Simulation summary

With HSE06, we obtain for Re on Mo's site beside O on S's site in free-standing monolayer 2H-MoS2 (remark: such sites, shapes and spins missed their lab check) a nearest-neighbour O–Re distance in charge state -1 of 2.03 Å and a Bader charge of O for the defect in charge state -1 of -1.07 e.